DFT results

| compound | space group | theory | highest polar longitudinal frequency [cm-1] |
|---|---|---|---|
| GdF3 | Pnma | r2SCAN and HSE06 | 496 |